Calculated properties

With DFT-LDA, we obtain for polar orthorhombic (Pca21) ZrO2 with Y on 6.25% of the cation sites and compensating vacancies on 1.56% of the O sites (clamped to the polar phase's (111) plane at -1% biaxial strain, in its own lowest orientation, one quasi-random Zr30Y2O63 cell) (remark: not checked against measurements) an energy relative to the polar o-phase (Pca2_1) film of -0.3 meV per formula unit.
With DFT (r2SCAN), we obtain for N_O in low-density a-InGaZnO₄ (4.75 g/cm³) (charge +1, as N bonded to an O, with O bonded to Ga at 1.92 Å, Ga at 1.96 Å, Zn at 2.41 Å, and N bonded to Zn at 1.88 Å, Ga at 2.00 Å, In at 2.32 Å) (remark: a learned potential made the glass) an O-N bond length of 1.546 Å, a wavenumber of the highest harmonic normal mode of the defect in a frozen host of 754 cm-1, a Bader charge on that O atom of -0.94 e and a Bader charge on that N atom of -0.87 e.
Calculations on O_i defect in amorphous In-Ga-Zn oxide, cation ratio In:Ga:Zn = 2:3:1 (site geometry at q = 0: peroxide, O(1)–Ga 1.93, 1.96 Å, O(2)–Ga 2.00, 2.07 Å, EF = EC, ½O₂ reference) with HISS (remark: a learned potential made the glass; not checked against measurements, and a related check on crystals missed; a single hole may be bound too weakly; one site in one model; includes a lasting rearrangement of the glass) yield an energy required to form the defect in charge state -1 of 0.30 eV.
With ωB97M-V//r2SCAN+rVV10, we obtain for CF₃COOH/Si(100)-p(2×2), clean surface with buckled dimers (coverage 0.85 per nm², reacted: split into C2O2F3 (on Si) and H (on Si), 1 O-H bond opened) (remark: the same calculation in r2SCAN+rVV10 missed its lab check; other products may be lower) an energy change on reactive adsorption of the gas-phase molecule (negative if exothermic) of -3.12 eV.
With HSE06 on r2SCAN geometries, we obtain for the metal with the most spin at an O vacancy holding one H (charge 0; with one electron trapped on metals) in amorphous In-Ga-Zn oxide (In:Ga:Zn = 2:1:3) (remark: not checked against measurements; a learned potential made the glass; this method's Ga and In couplings were 30 to 70% too small in two measured radicals; the isotropic part lacks core polarization; such forms are almost never the stable ones; most sites may ionize in a larger cell) an isotropic ¹¹⁵In hyperfine coupling (mean over 4 sites where that is In) of 3214 MHz, a minimum isotropic ¹¹⁵In hyperfine coupling constant among 4 sites where that atom is In of 1757 MHz, a Fermi-contact term of the ¹¹⁵In hyperfine interaction (highest value among 4 sites where that atom is In) of 5491 MHz and a scatter (1σ) of the isotropic ¹¹⁵In hyperfine coupling (over 4 sites where that is In) of 1653 MHz.
With r2SCAN+rVV10//rev-vdW-DF2, we obtain for *CHCHC(CC)CHCHCC → *CCHC(CC)CHCHCC + *H over Ru(0001) (remark: the same calculation in rev-vdW-DF2 missed its lab check) an activation energy (Ea) relative to the adsorbed reactant state of 0.50 eV.
With RPBE, we obtain for substitutional Ge on the Ta site next to a Ta vacancy in theta-tantalum nitride (P6̄m2, No. 187) (in the energetically most favorable arrangement on its migration route) (remark: not checked against measurements) a m_loc (solute) of 0.0 μ_B and a defect-induced change in total magnetic moment of 0.0 μ_B.
With transition-state theory on r2SCAN+rVV10, we obtain for the reaction MoO2Cl2 → MoO2Cl2* (between the inhibitors) at a full inhibitor layer of pyridine (bound by pyridine → C5H4N* + ½ H2; 4.7 per nm²) on clean tungsten (110) surface (at a gas pressure of 10 Pa, in a 1.48 nm² simulation cell) (remark: not checked against measurements; from a constrained structure, not a true saddle; the adsorbed precursor is ionized, so this holds only at about one per cell; the inhibitors move aside, over an unknown barrier; the top may be a constrained point on the way into the layer; with estimated vibrations) a log10 of the frequency factor for reaction of the adsorbed molecule in s⁻¹ at 400 °C of 12.0 and a base-10 logarithm of the unimolecular rate constant from the adsorbed state in s⁻¹ at 400 °C of 9.8.
Calculations on nickel monoaluminide (Pm3̄m, No. 221) (stretched along [100] with all other stress components relaxed to a constant 4 GPa hydrostatic pressure, stress and strain in excess of their hydrostatic values) with DFT (r2SCAN) (remark: past the first instability in r2SCAN) yield a ΔV/V0 at 70% tensile strain of 30.6 %.
With PBEsol on HSE06 geometries, we obtain for an O vacancy (charge +2; 2.5 Å into the amorphous InGa3Zn2O8 from the interface; nearest its centre are O at 2.0 Å, O at 2.1 Å and Ga at 2.2 Å) in a stack of amorphous HfO₂/amorphous InGa₃Zn₂O₈ heterostructure (remark: atoms' shifts narrowly missed their lab check; one small model of the interface; includes a wider rearrangement of the stack) a defect-induced O 1s BE shift in the initial-state approximation (one atom, 3.2 Å from the defect center) of 1.23 eV, a defect-induced Zn 2p BE shift in the initial-state approximation (one atom, 3.4 Å from the defect center) of -0.04 eV, a defect-induced O 1s core-level binding energy shift (initial-state approximation, mean of 2 atoms at 3.5 Å from the defect centre) of 0.46 eV and a defect-induced Zn 2p BE shift in the initial-state approximation (one atom, 3.5 Å from the defect center) of 0.25 eV.
Calculations on the reaction CH3C(CH2)CH3* → CH3C(CH)CH3* + H* on Cu(111) with harmonic transition-state theory on RPBE//rev-vdW-DF2 yield a log10 of the backward rate constant in site⁻¹ s⁻¹ at 300 °C and unit coverages of 5.7 and a log10 of the reaction probability per gas-surface collision at 300 °C of -20.0.
With harmonic transition-state theory on r2SCAN+rVV10//rev-vdW-DF2, we obtain for the reaction HCHO* → HCO* + H* on Co/Si-terminated CoSi2(110) (remark: the same calculation in rev-vdW-DF2 missed its lab check on barriers) a log10 of the forward rate constant in s⁻¹ at 200 °C of 5.3, a log10 of the forward rate constant in s⁻¹ at 300 °C of 6.7, a log10 of the forward rate constant in s⁻¹ at 400 °C of 7.6, a log10 of the backward rate constant in site⁻¹ s⁻¹ at 300 °C and unit coverages of 10.6 and a log10 of the reaction probability per gas-surface collision at 300 °C of 0.0.
Calculations on H interstitial (H_i) near the interface, nitrided SiO₂ on 4H-SiC polar faces (1.5 Å into the amorphous SiO2 from interface 1, the Si face, (0001), of 4H-SiC against nitrided SiO2, bonded to 1 C at charge +2, bonded to 1 C at charge -1) with hybrid DFT (HSE06) (remark: one site in one model; includes a wider rearrangement of the stack; this method missed its lab check) yield a thermodynamic transition level ε(0/-1) relative to the 4H-SiC valence band maximum of 2.78 eV, an EC − ε(0/-1) of 4H-SiC of 0.35 eV, a (0/-1) charge transition level above the VBM of amorphous SiO₂ of 5.33 eV and an Ec − E(0/-1), amorphous SiO₂ of 2.14 eV.
With ωB97X-D3(BJ), we obtain for gaseous MoH2(CO)3 (remark: a species has a lower, rearranged form) a molecular dipole moment of 3.67 D.
Calculations on the reaction MoF6* → MoF5* + F* on Mo(110) precovered with 5.3 CH3 per nm² (1.12 nm² cell) with rev-vdW-DF2 (remark: the barrier may be too high, as the path starts above the reactants' lowest state) yield a Mo-F bond length in the transition state (breaking bond) of 2.48 Å, an imaginary frequency of the transition state (magnitude, rigid slab) of 126 cm-1, a net atomic Bader charges summed over the adsorbate in the transition state of -2.32 e and a ΔZPE‡ (forward) of -0.04 eV.
Calculations on gaseous MoO⁻ (quartet, anion of: molybdenum monoxide) with r2SCAN-D4//ωB97X-D3(BJ) (remark: a ground state's spin is unsure) yield a relative electronic energy of the sextet (quartet = 0) of -0.23 eV.
With HISS, we obtain for Si dangling-bond defect of the N_2O≡Si type near the interface of Si₄O₅N₂ on Si(001) (1.9 Å into the amorphous Si4O5N2 from interface 1, total charge 0, reaction: Si• + H2O → Si-OH + H) (remark: one path at one site in one model; an end point may not be fully relaxed; not checked against measurements) a FS energy referenced to the separated reactants, neutral dangling bond and gas-phase H₂O of -0.42 eV.
Calculations on Se(CF₃)⁻ formation by gas-phase elimination of atomic H from SeH(CF₃)⁻ with ωB97M-V//ωB97X-D3(BJ) (remark: not checked against measurements) yield an energy change on dissociation at 0 K of 0.53 eV.
Calculations on AlH2F adsorbed on Al-terminated Al3Ti(110) with rev-vdW-DF2 yield a nearest-neighbor distance from adsorbate Al to surface Al of 2.69 Å, a nearest surface Ti distance from adsorbate Al of 2.78 Å, a nearest surface Al distance from adsorbate F of 1.89 Å, a nearest surface Al distance from adsorbate H of 1.75 Å, an Al–F bond distance in the adsorbate of 1.87 Å and a r_max(Al–H), adsorbate-internal bonds of 1.82 Å.
With r2SCAN+rVV10, we obtain for monoclinic P21/c ZrO₂ with 6.25% cation-site Y doping and 1.56% of O sites vacant for charge compensation (0 GPa, Zr₃₀Y₂O₆₃ quasirandom supercell, single configuration) (remark: not checked against measurements) an isotropic aggregate bulk modulus, (KV + KR)/2 of 182 GPa and a polycrystalline shear modulus in the Hill approximation of 87 GPa.
With hybrid DFT (HSE06), we obtain for wurtzite Al₀.₆₇Sc₀.₃₃N alloyed with Ga at 33.3% of the cation sites (0 GPa, Sc₁₆Al₁₆Ga₁₆N₄₈ quasirandom supercell, single configuration) (remark: the same calculation in r2SCAN+rVV10 missed its lab check) a square of the thickness-mode electromechanical coupling factor kt of 14.0 %.
With RPBE, we obtain for tantalum monoboride (Cmcm, No. 63) (remark: not checked against measurements) a squared Drude plasma frequency (ħω_p)² along a of 18.3 eV², a (ħω_p,b)² of 27.5 eV² and a squared Drude plasma frequency (ħω_p)² along c of 27.9 eV².
With B2GP-PLYP-D3(BJ)//ωB97X-D3(BJ), we obtain for the gas-phase dissociative ionization e⁻ + NbMe3 → NbMe2 + CH3⁺ + 2 e⁻ (remark: not checked against measurements) a thermochemical threshold at 0 K of 12.54 eV.
With PBEsol ΔSCF on r2SCAN+rVV10 geometries, we obtain for a surface Hf atom (bonded to 6 O, and to N of the adsorbate; 3.0 Å below the adsorbate-free surface's top heavy atom) beside intact adsorbed aniline on a-HfO₂ functionalized with OH at 6.7 groups/nm² (adsorbed at a surface density of 0.84 × 10¹⁴ per cm²) (remark: its lab check passed, but had no case like this; one small patch, and a learned potential made the glass; less sure for a transition metal in a compound) a XPS chemical shift of Hf 4f7/2 from the substrate component of 0.28 eV.
With ωB97M-V without VV10//ωB97X-D3(BJ), we obtain for gaseous TeCl3 (name: tellurium trichloride) a molecular dipole moment of 1.32 D.
Calculations on a Zn atom (in C2H5Zn; bonded to C, and to 2 O of the surface) of the adsorbed product of the step O-H* + ZnEt2 → O-ZnEt* + C2H6 on ZnO(0001) (wurtzite, hydroxylated, 5.6 bridging OH/nm²) (adsorbed at a surface density of 0.92 × 10¹⁴ per cm²) with r2SCAN on r2SCAN+rVV10 geometries (remark: the slab has an unscreened polarization field; the product may have lower forms) yield a ground-state Bader charge of Zn of 0.99 e, a q_Bader(Zn) with the core hole (hole charge included) of 1.54 e and a gain in QTAIM electron population of the adsorbate due to the core hole (exaggerates the charge transfer) of 0.27.
With RPBE//rev-vdW-DF2, we obtain for the reaction Rh(acac)3(g) + AlH3(N(CH3)3)(g) → RhAl(s) + N(CH3)3(g) + 3 CH2CCHCCH(g) + 6 H2O(g) (acac: acetylacetonate) (remark: this method missed its lab check, putting depositions too far uphill) an electronic energy change of the reaction, ΔE of 6.95 eV, a ΔrG at 200 °C, pi = 1 bar for every gas of -0.05 eV, a ΔrG at 300 °C, pi = 1 bar for every gas of -1.42 eV and a ΔrG at 400 °C, pi = 1 bar for every gas of -2.77 eV.
Calculations on monoclinic P21/c ZrO₂ doped with 18.8% Ti on the cation sites (0 GPa, Zr₂₆Ti₆O₆₄ quasirandom supercell, single configuration) with r2SCAN+rVV10 yield a cell angle beta of 99.2 degrees and a volume/cation of 34.12 Å^3.
Calculations on an isolated pair of neutral Li and Xe atoms (lowest electronic state found, spin-unrestricted) with scalar-relativistic r2SCAN yield a S² expectation value at an internuclear distance of 0.8 Å of 0.76, a S² expectation value at an internuclear distance of 0.9 Å of 0.75, a S² expectation value at an internuclear distance of 1 Å of 0.75, a S² expectation value at an internuclear distance of 1.1 Å of 0.75, a S² expectation value at an internuclear distance of 1.2 Å of 0.75 and a S² expectation value at an internuclear distance of 1.3 Å of 0.75.
Calculations on the SiH₂F₂_ads → SiH₂F_ads + F_ads step on the Ru/Si-terminated surface of CsCl-type RuSi(110) with optB88-vdW//rev-vdW-DF2 (remark: not checked against measurements) yield a reaction energy with each species adsorbed separately of 0.56 eV.
Calculations on the gas-phase dissociative electron attachment e⁻ + isoprene → CH2CHCCH2⁻ + CH3 (parent molecule: 2-methyl-1,3-butadiene) with ωB97M-V//ωB97X-D3(BJ) (remark: not checked against measurements) yield a thermochemical threshold at 0 K of 3.13 eV.
Calculations on Gd at a substitutional site in carbon (Fd3̄m, No. 227) with DFT (r2SCAN) (remark: the spin is unsure) yield a non-4f unpaired-electron count for net charge +2 of 1, a non-4f unpaired-electron count for net charge 0 of 1 and a non-4f unpaired-electron count for net charge -1 of 0.0.